Computed values

With r2SCAN, we obtain for the Pa-Cu-In compound PaCu2In (#225) a formation energy of -0.10 eV per atom. With r2SCAN+rVV10, we obtain for Na2PdP (sodium palladium phosphide) (#63) a ρ of 3.85 g/cm³, a formation energy ΔEcp relative to the most competing phases of 42 meV atom⁻¹, an E_coh per atom of 3.05 eV per atom and a density of states at the Fermi level of 0.53 per eV per atom. Calculations on Zn3ScAlO6 (zinc scandium aluminum oxide) (#160) with r2SCAN yield a magnetization M of 0.00 μB per atom. Calculations on AgSeCN (R3m) with HSE06 yield a magnetization M of 0.00 μB per atom. Calculations on Na4WO5 (sodium tungsten oxide) (#2) with r2SCAN+rVV10 yield a volume per atom of 11.6 A^3/atom. Calculations on Bi6TeO12 (R-3) with r2SCAN+rVV10 yield a ρ of 8.97 g/cm³, a formation energy ΔEcp relative to the most competing phases of 17 meV atom⁻¹ and an E_coh per atom of 4.05 eV per atom. Calculations on TiNbC2 (R-3m) with r2SCAN yield a r2SCAN resistivity of a square wire of width 8 nm at 300 K, including any spin-orbit correction of 32.7 uOhm cm, an electron transport relaxation time τtr at 300 K (Drude model, r2SCAN, incl. any SOC correction) of 7.4 fs, a ρph(77 K) from Ziman's resistivity formula of 1.41 uOhm cm, a bare plasma frequency from the r2SCAN functional, after any correction for spin-orbit effects of 5.92 eV, a temperature coefficient of the phonon-limited resistivity at 300 K (r2SCAN, with any spin-orbit correction) of 0.465 % per K and a maximum-to-minimum directional resistivity ratio from r2SCAN with any spin-orbit coupling correction of 1.06. Calculations on the La-Mg-Al compound LaMg8Al4 (#139) with r2SCAN yield an rms Fermi velocity of 6.76 10⁵ m/s, a plasma frequency for light polarized along a of 3.90 eV, an ωp,b of 3.90 eV and a plasma frequency ωp along c of 6.10 eV. With HSE06+D3, we obtain for TlTeSe2 (P-1) a formation energy of -0.12 eV per atom. Calculations on two-layer pseudowollastonite (CaSiO3) (#15) with r2SCAN yield a formation energy of -3.26 eV per atom. In experiments on it, the formation enthalpy is -389.75 kcal/mol (α-wollastonite, single crystal, 298 K). With r2SCAN's bands fitted to HSE06's (with spin-orbit coupling), we obtain for KSnSb (potassium tin antimonide) (#186) an input bandgap (HSE06+SOC) of 0.65 eV. Calculations on MnTiSe4 (P-3m1) with r2SCAN yield a volume per atom of 22.9 A^3/atom.